Computed values

orthorhombic ordered Ta₀.₅Nb₀.₅N (Pmma, No. 51) (SL with (m, n) = (1, 1)) was studied in r2SCAN, where its avg. distance from Ta to its 6 NNs equals 2.209 Å.